Calculated properties

formula, symmetry, method, calculated band gap [eV]
WIn₈, "I4/mmm, #139", r²SCAN, 0.00